## monoclinic As2Te3, vanadium on the Te site (site 1 of 3), 5.56% V-doped
HSE06+D3(BJ) results
remark: doubtful: the k-mesh, or the interpolation on it, may be too coarse
calculated largest gap near EF: 0.252 eV
calculated electronic gap between occupied and empty levels: 0.252 eV
experiment: undoped As2Te3 (C2/m): band gap 1.0 eV (298 K)